First-principles data

polar AbA BcB configuration of parallel bilayer WSe2, sites lettered from the bottom, anions in capitals, in an applied vertical field D/ε0, positive upward, atoms held fixed; rev-vdW-DF2 (remark: not checked against measurements); calculated Eg (E_ext = 2 V/nm) 1.291 eV
few-layer WS2 (N = 4, stacking order AbA BcB AbA BcB), sites lettered from the bottom, anions in capitals, in an applied vertical field D/ε0, positive upward, atoms held fixed; r2SCAN+rVV10 (remark: not checked against measurements); calculated Eg (E_ext = 2 V/nm) 0.868 eV
SMoSe/SeMoS bilayer of Janus MoSSe in the AbA BcB configuration, sites lettered from the bottom, anions in capitals, in an applied vertical field D/ε0, positive upward, atoms held fixed; rev-vdW-DF2 (remark: not checked against measurements); calculated Eg (E_ext = 2 V/nm) 1.233 eV
3L-MoS2 with AbA/CaC/AbA stacking order, sites lettered from the bottom, anions in capitals, in an applied vertical field D/ε0, positive upward, atoms held fixed; DFT (LDA) (remark: not checked against measurements); calculated Eg (E_ext = 2 V/nm) 0.904 eV
van der Waals stack of two oppositely oriented SnSe2 monolayers in the AbC AcB arrangement, sites lettered from the bottom, anions in capitals, in an applied vertical field D/ε0, positive upward, atoms held fixed; rev-vdW-DF2 (remark: not checked against measurements); calculated Eg (E_ext = 2 V/nm) 0.539 eV